- rutile SnO2, vacant Sn site, charge -1, spin 1/2, about C1 symmetry, nucleus: Sn with 6 O at 1.95 to 2.10 Å, 4.43 Å from the atom with the most spin: r²SCAN on HSE06 geometries (remark: the state is in doubt; the isotropic part lacks core polarization) isotropic component of the tin-119 hyperfine tensor 21.8 MHz, axial hyperfine parameter b(¹¹⁹Sn) in A∥ = a + 2b -0.30 MHz